HSE06 predicts that Pd<sub>2</sub>Cu<sub>7</sub>Sn<sub>3</sub> [Imm2] has a density of states within about 0.4 eV of the Fermi level of 0.245 states/eV per atom. OFR2 gives ThFe<sub>2</sub>Ge<sub>2</sub> [I4/mmm] a density of states within about 0.4 eV of the Fermi level of 0.746 states/eV per atom. HISS predicts that the V<sub>Ga</sub><sup>0</sup> defect in Ca<sub>2</sub>InGaN<sub>2</sub> [P4mm] (24-atom cell) has a density of states within about 0.4 eV of the Fermi level of 0.196 states/eV per atom. r2SCAN+rVV10+SOC predicts that the K<sub>Ba</sub> defect in BaMnAl<sub>3</sub> [Pm-3m] (1 in 8) has a density of states within about 0.4 eV of the Fermi level of 0.397 states/eV per atom. r2SCAN+SOC gives a neutral Cu vacancy (site 2 of 11) in Cu11Sb3 [Pm] (28-atom cell) a density of states within about 0.4 eV of the Fermi level of 0.260 states/eV per atom. vdW-DF2 gives the V<sub>Ti</sub><sup>0</sup> defect (next to 2 Al, 2 Mo and 8 Ti) in Ti<sub>4</sub>MoAl<sub>3</sub> [Cm] (32-atom cell) a density of states within about 0.4 eV of the Fermi level of 0.964 states/eV per atom. GGA-PBEsol predicts that ZrCuAl [P-6m2] has a density of states within about 0.4 eV of the Fermi level of 0.632 states/eV per atom. HSE06 predicts that the He<sub>i</sub><sup>0</sup> defect in LuNi<sub>4</sub>Cd [F-43m] (24-atom cell) has a density of states within about 0.4 eV of the Fermi level of 0.447 states/eV per atom. GGA-PBEsol predicts that the Ag<sub>Hg</sub> defect in HgP<sub>2</sub> [P6<sub>3</sub>/mmc] (25% Ag) has a density of states within about 0.4 eV of the Fermi level of 0.194 states/eV per atom. LAK predicts that TiW2 [Fd-3m] has a density of states within about 0.4 eV of the Fermi level of 0.437 states/eV per atom. r²SCAN predicts that La<sub>3</sub>RhAl<sub>3</sub>Sn<sub>2</sub> [P31m] has a density of states within about 0.4 eV of the Fermi level of 0.433 states/eV per atom. TPSS predicts that Sc8Se [P-62m] has a density of states within about 0.4 eV of the Fermi level of 1.169 states/eV per atom.